Formula	Space group	Functional	Computed VBM–CBM gap [eV]
GaAl$_5$P$_6$ (gallium aluminum phosphide)	P$\bar{4}$m2	B1WC	2.30